Computed values

1. dried a-SiO2 with strained, exposed Si sites and 1.4 free OH/nm², reaction PH2(tBu) → PH2* + tBu* (opening one of the surface's Si-O bonds; PH2(tBu) = (tert-butyl)phosphine), cell footprint 1.45 nm², gas pressure set to 10 Pa: transition-state theory on optB88-vdW//r2SCAN+rVV10 (remark: r2SCAN+rVV10 missed its lab check on sticking probabilities; one patch of a glass that a learned potential made; the product can fall back, so it assumes a further step that takes 1 s; the slab has a lower form; with estimated vibrations) log10 of the net rate per site in s⁻¹ at 150 °C, ignoring competing reactions -9.8, log10 of the net rate per site in s⁻¹ at 250 °C, ignoring competing reactions -6.7, log10 of the net rate per site in s⁻¹ at 350 °C, ignoring competing reactions -6.3, log10 of the net rate per site in s⁻¹ at 450 °C, ignoring competing reactions -7.1